Relaxed structures from a DFT study of Cd on Al's site at the threading edge (a-type) dislocation in AlN (P63mc)

They can include metastable forms and reference structures, such as a clean host or a free molecule. Learned potentials proposed many of the starting structures, and made any amorphous part.

The defect in the dipole's cell (Al339CdN340, charge -2, net moment 1 μB), relaxed in r2SCAN:
680
Lattice="26.4386 0 -0.0002 1.6211 26.9622 -0.0001 0 0 9.9566" pbc="T T T"
Al 20.861 19.057 0.02
N 8.985 9.063 1.827
N 22.205 16.201 1.839
N 18.912 0.197 1.897
N 22.193 0.174 1.897
N 25.49 0.27 1.895
N 2.372 0.433 1.896
N 15.591 0.36 1.9
N 5.688 0.601 1.899
N 12.268 0.564 1.9
N 8.977 0.668 1.901
N 20.564 2.826 1.897
N 23.806 2.843 1.896
N 0.639 2.944 1.897
N 17.315 2.904 1.899
N 3.952 3.11 1.899
N 14.015 3.077 1.902
N 7.311 3.312 1.903
N 10.661 3.298 1.905
N 19.003 5.52 1.897
N 22.184 5.483 1.895
N 25.375 5.529 1.896
N 15.797 5.639 1.903
N 2.162 5.653 1.901
N 5.456 5.869 1.909
N 12.516 5.856 1.911
N 8.976 6.253 1.937
N 20.658 8.187 1.889
N 23.724 8.185 1.888
N 17.614 8.285 1.89
N 26.779 8.279 1.888
N 3.338 8.468 1.885
N 14.627 8.468 1.887
N 11.756 8.748 1.864
N 6.212 8.755 1.861
N 22.194 10.879 1.88
N 25.181 10.937 1.879
N 19.212 10.953 1.882
N 1.688 11.125 1.882
N 16.274 11.143 1.885
N 4.592 11.375 1.877
N 13.373 11.378 1.878
N 7.488 11.622 1.863
N 10.481 11.622 1.864
N 20.721 13.602 1.871
N 23.676 13.584 1.867
N 17.811 13.819 1.882
N 26.593 13.782 1.876
N 3.061 14.027 1.879
N 14.9 14.042 1.881
N 5.989 14.237 1.875
N 11.975 14.243 1.876
N 8.983 14.311 1.874
N 25.077 16.418 1.86
N 19.338 16.475 1.88
N 1.531 16.686 1.874
N 16.431 16.713 1.878
N 4.473 16.88 1.878
N 13.486 16.896 1.879
N 7.471 16.983 1.879
N 10.489 16.988 1.88
N 20.944 19.092 1.889
N 23.519 19.067 1.858
N 26.347 19.335 1.856
N 18.07 19.366 1.872
N 2.869 19.514 1.875
N 15.081 19.543 1.875
N 5.905 19.632 1.881
N 12.042 19.649 1.883
N 8.974 19.678 1.883
N 24.068 21.839 1.901
N 16.958 22.106 1.89
N 27.39 22.054 1.891
N 4.183 22.216 1.888
N 7.376 22.313 1.889
N 10.55 22.331 1.89
N 13.726 22.265 1.891
N 22.175 24.449 1.895
N 18.809 24.588 1.893
N 25.53 24.552 1.892
N 2.421 24.729 1.891
N 15.467 24.816 1.893
N 5.71 24.886 1.893
N 8.962 24.972 1.894
N 12.2 24.951 1.895
N 20.41 21.798 2.346
Al 24.998 18.216 2.443
Al 25.786 21.074 2.44
Al 23.869 23.613 2.449
Al 18.927 1.997 2.475
Al 22.184 1.971 2.475
Al 25.456 2.06 2.476
Al 2.324 2.22 2.477
Al 15.638 2.155 2.477
Al 5.659 2.401 2.478
Al 12.31 2.364 2.478
Al 8.985 2.479 2.478
Al 20.584 4.62 2.48
Al 23.786 4.635 2.48
Al 0.573 4.732 2.481
Al 17.377 4.698 2.482
Al 3.846 4.895 2.484
Al 14.122 4.865 2.485
Al 7.21 5.102 2.502
Al 10.775 5.085 2.507
Al 19.104 7.315 2.486
Al 22.189 7.277 2.484
Al 25.28 7.321 2.485
Al 1.909 7.442 2.487
Al 16.052 7.432 2.488
Al 4.906 7.632 2.489
Al 13.064 7.623 2.491
Al 7.728 7.935 2.496
Al 10.238 7.93 2.498
Al 20.683 9.979 2.484
Al 23.702 9.976 2.483
Al 17.688 10.082 2.486
Al 26.707 10.074 2.484
Al 3.222 10.266 2.483
Al 14.745 10.271 2.484
Al 6.121 10.53 2.48
Al 11.847 10.526 2.481
Al 8.985 10.762 2.479
Al 19.213 12.742 2.483
Al 22.193 12.661 2.48
Al 25.181 12.722 2.479
Al 1.675 12.923 2.48
Al 16.292 12.948 2.482
Al 4.585 13.165 2.48
Al 13.382 13.171 2.481
Al 7.502 13.374 2.483
Al 10.466 13.375 2.483
Al 20.709 15.376 2.479
Al 23.687 15.352 2.472
Al 17.821 15.624 2.481
Al 26.59 15.578 2.473
Al 3.053 15.824 2.477
Al 14.912 15.845 2.478
Al 5.995 16.014 2.481
Al 11.97 16.022 2.481
Al 8.982 16.083 2.482
Al 22.22 17.934 2.458
Al 19.438 18.283 2.484
Al 1.432 18.487 2.469
Al 16.532 18.523 2.466
Al 4.413 18.668 2.475
Al 13.543 18.688 2.475
Al 7.45 18.766 2.478
Al 10.505 18.772 2.478
Al 22.21 20.62 2.453
Al 18.57 21.118 2.465
Al 2.609 21.289 2.463
Al 15.304 21.327 2.457
Al 5.802 21.415 2.471
Al 12.126 21.435 2.473
Al 8.968 21.464 2.474
Al 20.471 23.65 2.499
Al 27.231 23.831 2.461
Al 17.096 23.887 2.457
Al 4.096 23.999 2.468
Al 7.353 24.101 2.472
Al 10.579 24.121 2.473
Al 13.811 24.052 2.47
Al 22.168 26.263 2.465
Al 25.475 26.342 2.469
Al 18.847 26.394 2.461
Al 2.361 26.513 2.471
Al 15.519 26.607 2.472
Al 5.679 26.677 2.473
Al 12.228 26.747 2.474
Al 8.965 26.769 2.474
N 7.697 7.846 4.348
N 8.984 10.731 4.336
N 23.702 15.312 4.348
N 22.199 17.861 4.317
N 25.042 18.15 4.317
N 18.925 2.034 4.388
N 22.187 2.001 4.386
N 25.46 2.088 4.385
N 15.626 2.203 4.388
N 2.328 2.252 4.387
N 5.664 2.43 4.392
N 12.298 2.4 4.394
N 8.982 2.506 4.394
N 20.587 4.638 4.384
N 17.379 4.719 4.387
N 23.788 4.652 4.384
N 0.571 4.751 4.385
N 3.843 4.917 4.39
N 14.12 4.892 4.392
N 7.223 5.134 4.398
N 10.749 5.124 4.399
N 19.109 7.314 4.378
N 22.19 7.278 4.377
N 25.277 7.321 4.376
N 1.896 7.434 4.374
N 16.065 7.423 4.377
N 4.875 7.607 4.368
N 13.094 7.599 4.371
N 10.269 7.841 4.35
N 20.68 9.966 4.372
N 23.706 9.963 4.371
N 17.682 10.064 4.374
N 26.715 10.056 4.371
N 3.229 10.243 4.371
N 14.74 10.249 4.374
N 6.126 10.5 4.361
N 11.842 10.496 4.362
N 22.193 12.639 4.365
N 19.198 12.717 4.368
N 25.196 12.696 4.364
N 1.695 12.896 4.368
N 16.279 12.925 4.372
N 4.602 13.14 4.367
N 13.366 13.146 4.369
N 7.51 13.352 4.358
N 10.457 13.352 4.359
N 20.692 15.338 4.356
N 26.614 15.542 4.358
N 17.814 15.606 4.369
N 3.072 15.799 4.367
N 14.897 15.818 4.369
N 6.006 15.997 4.366
N 11.958 16.003 4.367
N 8.982 16.069 4.366
N 19.447 18.284 4.37
N 1.447 18.462 4.361
N 16.516 18.495 4.36
N 4.42 18.657 4.369
N 13.531 18.672 4.371
N 7.451 18.76 4.372
N 10.499 18.764 4.372
N 22.537 20.581 4.404
N 18.403 21.137 4.374
N 25.815 21.07 4.371
N 2.613 21.295 4.377
N 15.26 21.33 4.366
N 5.803 21.423 4.378
N 12.113 21.439 4.377
N 8.965 21.471 4.378
N 23.857 23.648 4.379
N 20.404 23.826 4.416
N 17.064 23.942 4.376
N 27.235 23.86 4.377
N 4.101 24.024 4.38
N 7.354 24.121 4.382
N 10.574 24.139 4.382
N 13.797 24.076 4.382
N 22.168 26.313 4.387
N 25.477 26.372 4.385
N 2.367 26.547 4.383
N 18.821 26.481 4.377
N 5.684 26.707 4.386
N 15.503 26.653 4.386
N 8.965 26.794 4.387
N 12.22 26.775 4.387
Al 5.442 5.876 4.944
Al 12.531 5.863 4.946
Al 8.982 6.306 4.866
Al 8.985 9.004 4.949
Al 23.513 18.975 4.906
Al 24.006 21.801 4.905
Al 19.995 22.051 4.921
Al 27.361 22.061 4.946
Al 18.904 0.217 4.96
Al 22.184 0.187 4.96
Al 25.481 0.285 4.96
Al 15.585 0.399 4.962
Al 2.367 0.456 4.962
Al 5.689 0.621 4.962
Al 12.269 0.585 4.962
Al 8.979 0.684 4.962
Al 20.563 2.839 4.964
Al 17.316 2.921 4.964
Al 23.802 2.857 4.964
Al 0.634 2.963 4.963
Al 3.949 3.132 4.962
Al 14.016 3.101 4.963
Al 7.311 3.335 4.956
Al 10.662 3.321 4.957
Al 19.008 5.527 4.966
Al 22.184 5.491 4.966
Al 25.369 5.538 4.965
Al 15.809 5.646 4.962
Al 2.15 5.663 4.961
Al 20.658 8.186 4.971
Al 23.722 8.184 4.97
Al 17.619 8.279 4.971
Al 26.774 8.274 4.97
Al 3.331 8.454 4.97
Al 14.636 8.454 4.971
Al 6.215 8.72 4.962
Al 11.753 8.714 4.963
Al 19.206 10.945 4.973
Al 22.193 10.873 4.973
Al 25.186 10.928 4.972
Al 1.696 11.11 4.97
Al 16.269 11.132 4.971
Al 4.603 11.354 4.968
Al 13.364 11.358 4.97
Al 7.499 11.595 4.968
Al 10.471 11.595 4.968
Al 20.712 13.594 4.973
Al 23.681 13.572 4.971
Al 17.806 13.816 4.969
Al 26.604 13.766 4.966
Al 3.073 14.009 4.967
Al 14.891 14.028 4.97
Al 6.001 14.22 4.969
Al 11.966 14.226 4.97
Al 8.984 14.297 4.969
Al 22.203 16.187 4.972
Al 25.08 16.399 4.956
Al 19.351 16.489 4.968
Al 1.532 16.67 4.963
Al 16.431 16.706 4.968
Al 4.477 16.868 4.969
Al 13.485 16.884 4.97
Al 7.473 16.975 4.97
Al 10.49 16.98 4.97
Al 21.018 19.09 5.014
Al 26.311 19.308 4.959
Al 18.079 19.363 4.969
Al 2.852 19.507 4.966
Al 15.095 19.538 4.966
Al 5.899 19.63 4.969
Al 12.049 19.645 4.969
Al 8.975 19.678 4.969
Al 16.897 22.137 4.96
Al 4.171 22.228 4.961
Al 7.373 22.323 4.965
Al 10.553 22.339 4.965
Al 13.727 22.272 4.962
Al 22.153 24.476 4.97
Al 25.501 24.551 4.953
Al 2.407 24.747 4.959
Al 18.76 24.69 4.984
Al 15.467 24.842 4.962
Al 5.706 24.905 4.962
Al 8.964 24.987 4.963
Al 12.205 24.965 4.963
N 11.756 8.749 6.842
N 6.212 8.755 6.84
N 8.985 9.063 6.805
N 7.488 11.622 6.842
N 10.481 11.622 6.842
N 20.721 13.608 6.85
N 23.676 13.585 6.847
N 22.206 16.21 6.83
N 25.089 16.402 6.836
N 19.347 16.5 6.849
N 23.577 18.971 6.766
N 26.358 19.328 6.843
N 18.047 19.364 6.83
N 24.101 21.813 6.816
N 19.996 22 6.751
N 16.857 22.139 6.842
N 18.906 0.199 6.879
N 22.188 0.168 6.873
N 25.488 0.266 6.873
N 2.371 0.433 6.873
N 15.577 0.386 6.877
N 5.688 0.602 6.876
N 12.262 0.572 6.878
N 8.975 0.67 6.879
N 20.565 2.827 6.875
N 23.805 2.841 6.874
N 0.638 2.943 6.875
N 17.315 2.908 6.878
N 3.952 3.11 6.878
N 14.01 3.085 6.88
N 7.31 3.313 6.881
N 10.659 3.301 6.883
N 19.004 5.521 6.875
N 22.185 5.484 6.873
N 25.375 5.528 6.874
N 15.797 5.641 6.881
N 2.162 5.653 6.879
N 5.456 5.869 6.888
N 12.514 5.86 6.89
N 8.976 6.254 6.915
N 20.658 8.188 6.867
N 23.723 8.185 6.866
N 17.615 8.286 6.868
N 26.778 8.279 6.866
N 3.338 8.467 6.863
N 14.628 8.47 6.865
N 22.194 10.88 6.858
N 25.181 10.937 6.858
N 19.213 10.956 6.86
N 1.689 11.123 6.86
N 16.276 11.146 6.862
N 4.592 11.374 6.855
N 13.373 11.379 6.856
N 17.814 13.827 6.858
N 26.596 13.776 6.852
N 3.062 14.026 6.857
N 14.9 14.043 6.858
N 5.989 14.237 6.853
N 11.975 14.243 6.854
N 8.983 14.31 6.852
N 1.534 16.683 6.852
N 16.428 16.715 6.854
N 4.475 16.88 6.856
N 13.485 16.895 6.857
N 7.471 16.983 6.857
N 10.489 16.987 6.858
N 20.976 19.177 6.86
N 2.876 19.515 6.852
N 15.073 19.545 6.856
N 5.907 19.632 6.859
N 12.038 19.648 6.86
N 8.973 19.678 6.861
N 27.402 22.057 6.851
N 4.186 22.218 6.862
N 7.375 22.314 6.866
N 10.544 22.332 6.866
N 13.705 22.268 6.862
N 22.175 24.435 6.873
N 25.526 24.538 6.868
N 2.422 24.729 6.867
N 18.731 24.672 6.879
N 15.446 24.834 6.871
N 5.71 24.887 6.87
N 8.961 24.973 6.872
N 12.194 24.954 6.872
Al 22.202 17.951 7.44
Al 25.036 18.179 7.448
Al 19.447 18.329 7.449
Al 1.447 18.483 7.449
Al 22.756 20.53 7.41
Al 25.849 21.078 7.425
Al 18.435 21.153 7.412
Al 2.619 21.29 7.439
Al 5.804 21.415 7.448
Al 23.872 23.601 7.431
Al 20.384 23.673 7.423
Al 27.237 23.831 7.438
Al 17.061 23.903 7.446
Al 4.098 24 7.446
Al 7.352 24.102 7.45
Al 13.8 24.054 7.448
Al 25.472 26.336 7.444
Al 2.361 26.513 7.448
Al 18.929 2 7.455
Al 22.183 1.967 7.454
Al 25.455 2.058 7.454
Al 2.324 2.22 7.455
Al 15.631 2.169 7.459
Al 5.659 2.401 7.456
Al 12.307 2.37 7.458
Al 8.983 2.481 7.456
Al 20.585 4.62 7.459
Al 23.786 4.633 7.458
Al 0.572 4.732 7.46
Al 17.378 4.7 7.46
Al 3.846 4.894 7.462
Al 14.119 4.87 7.464
Al 7.21 5.102 7.481
Al 10.773 5.088 7.485
Al 19.105 7.316 7.464
Al 22.189 7.277 7.462
Al 25.279 7.321 7.463
Al 1.909 7.442 7.466
Al 16.052 7.433 7.467
Al 4.906 7.632 7.468
Al 13.064 7.625 7.469
Al 7.729 7.935 7.474
Al 10.238 7.93 7.475
Al 20.683 9.98 7.463
Al 23.702 9.976 7.462
Al 17.689 10.084 7.464
Al 26.707 10.073 7.463
Al 3.222 10.265 7.462
Al 14.746 10.273 7.462
Al 6.122 10.529 7.458
Al 11.847 10.527 7.459
Al 8.985 10.762 7.457
Al 19.214 12.746 7.46
Al 22.192 12.663 7.459
Al 25.181 12.722 7.459
Al 1.677 12.92 7.458
Al 16.295 12.952 7.458
Al 4.586 13.164 7.458
Al 13.382 13.171 7.459
Al 7.502 13.374 7.461
Al 10.466 13.375 7.462
Al 20.704 15.384 7.457
Al 23.689 15.354 7.454
Al 17.828 15.637 7.454
Al 26.599 15.567 7.453
Al 3.057 15.823 7.456
Al 14.912 15.844 7.458
Al 5.996 16.014 7.459
Al 11.969 16.021 7.46
Al 8.982 16.083 7.46
Al 16.524 18.521 7.456
Al 4.418 18.668 7.454
Al 13.537 18.686 7.455
Al 7.451 18.766 7.456
Al 10.502 18.771 7.457
Al 15.266 21.332 7.453
Al 12.115 21.435 7.451
Al 8.966 21.464 7.452
Al 10.575 24.121 7.451
Al 22.163 26.254 7.452
Al 18.824 26.431 7.468
Al 15.512 26.619 7.452
Al 5.679 26.677 7.45
Al 8.964 26.77 7.452
Al 12.225 26.75 7.452
N 4.875 7.608 9.347
N 13.093 7.597 9.349
N 7.696 7.846 9.327
N 10.268 7.84 9.328
N 23.705 9.965 9.35
N 26.713 10.059 9.35
N 3.228 10.244 9.349
N 6.126 10.5 9.339
N 11.841 10.495 9.341
N 8.984 10.731 9.314
N 22.192 12.641 9.343
N 19.198 12.713 9.346
N 25.192 12.702 9.343
N 1.693 12.897 9.347
N 16.272 12.913 9.349
N 4.601 13.14 9.346
N 13.362 13.142 9.347
N 7.51 13.352 9.337
N 10.456 13.352 9.337
N 20.688 15.338 9.333
N 23.691 15.33 9.327
N 26.609 15.545 9.338
N 17.79 15.573 9.343
N 3.07 15.799 9.345
N 14.884 15.808 9.347
N 6.005 15.997 9.345
N 11.953 16.002 9.346
N 8.98 16.068 9.345
N 22.166 17.922 9.302
N 19.352 18.192 9.326
N 25.02 18.162 9.321
N 1.448 18.461 9.339
N 16.473 18.467 9.346
N 4.421 18.656 9.348
N 13.515 18.67 9.349
N 22.903 20.647 9.259
N 18.23 21.057 9.27
N 20.456 23.87 9.31
N 18.926 2.032 9.366
N 22.192 2.006 9.364
N 25.463 2.093 9.363
N 15.627 2.198 9.37
N 2.329 2.254 9.365
N 5.664 2.431 9.371
N 12.298 2.399 9.373
N 8.982 2.506 9.372
N 20.587 4.638 9.363
N 17.379 4.717 9.366
N 23.789 4.654 9.362
N 0.572 4.753 9.363
N 3.843 4.918 9.368
N 14.121 4.89 9.371
N 7.224 5.135 9.376
N 10.749 5.123 9.378
N 19.109 7.313 9.356
N 22.19 7.278 9.356
N 25.277 7.322 9.355
N 1.896 7.435 9.353
N 16.064 7.422 9.355
N 20.681 9.966 9.351
N 17.681 10.062 9.352
N 14.738 10.245 9.351
N 7.45 18.76 9.35
N 10.494 18.764 9.351
N 25.901 21.098 9.35
N 2.635 21.299 9.354
N 15.222 21.336 9.363
N 5.807 21.423 9.356
N 12.101 21.441 9.357
N 8.962 21.471 9.357
N 23.9 23.665 9.355
N 17.061 23.932 9.364
N 27.253 23.869 9.356
N 4.106 24.027 9.359
N 7.355 24.122 9.36
N 10.572 24.14 9.361
N 13.792 24.079 9.361
N 22.186 26.327 9.367
N 25.488 26.384 9.359
N 18.822 26.466 9.379
N 2.372 26.553 9.361
N 5.686 26.709 9.364
N 15.503 26.65 9.367
N 8.965 26.795 9.365
N 12.219 26.777 9.366
Al 8.982 6.306 9.844
Al 18.909 0.208 9.935
Al 22.192 0.193 9.937
Al 25.487 0.292 9.938
Al 15.59 0.386 9.943
Al 2.37 0.459 9.941
Al 5.689 0.623 9.941
Al 12.271 0.583 9.941
Al 8.979 0.685 9.94
Al 20.564 2.837 9.942
Al 17.317 2.918 9.942
Al 23.805 2.86 9.941
Al 0.635 2.965 9.941
Al 3.95 3.134 9.94
Al 14.017 3.097 9.942
Al 7.312 3.335 9.935
Al 10.663 3.321 9.935
Al 19.008 5.526 9.944
Al 22.184 5.491 9.944
Al 25.37 5.539 9.943
Al 15.81 5.644 9.941
Al 2.15 5.664 9.939
Al 5.442 5.877 9.922
Al 12.531 5.861 9.924
Al 20.659 8.186 9.949
Al 23.722 8.185 9.948
Al 17.618 8.277 9.95
Al 26.774 8.276 9.948
Al 3.33 8.454 9.949
Al 14.635 8.452 9.95
Al 6.215 8.72 9.94
Al 11.753 8.712 9.941
Al 8.985 9.004 9.927
Al 25.184 10.932 9.95
Al 1.696 11.111 9.949
Al 16.266 11.125 9.949
Al 4.602 11.354 9.947
Al 13.363 11.356 9.948
Al 7.498 11.595 9.946
Al 10.471 11.594 9.946
Al 23.676 13.584 9.948
Al 17.797 13.798 9.948
Al 26.602 13.769 9.946
Al 3.073 14.01 9.946
Al 14.887 14.021 9.947
Al 6 14.22 9.948
Al 11.965 14.225 9.948
Al 8.983 14.297 9.947
Al 22.189 16.221 9.938
Al 19.317 16.446 9.947
Al 25.074 16.408 9.94
Al 1.53 16.671 9.942
Al 16.42 16.691 9.944
Al 4.476 16.868 9.947
Al 13.481 16.883 9.947
Al 7.472 16.975 9.948
Al 10.487 16.98 9.948
Al 18.041 19.349 9.929
Al 26.314 19.32 9.933
Al 2.853 19.508 9.945
Al 15.079 19.538 9.941
Al 5.899 19.63 9.947
Al 12.042 19.647 9.947
Al 8.972 19.678 9.948
Cd 20.426 21.686 9.852
Al 16.903 22.115 9.935
Al 27.402 22.073 9.942
Al 4.181 22.23 9.942
Al 7.374 22.324 9.944
Al 10.548 22.341 9.945
Al 13.712 22.277 9.946
Al 22.157 24.475 9.918
Al 18.815 24.617 9.926
Al 25.518 24.568 9.932
Al 2.416 24.755 9.938
Al 15.473 24.835 9.938
Al 5.709 24.907 9.941
Al 8.964 24.988 9.942
Al 12.204 24.967 9.941
Al 19.206 10.943 9.951
Al 22.193 10.875 9.951
Al 20.712 13.595 9.951
Al 23.49 19.024 9.952
Al 24.128 21.838 9.954
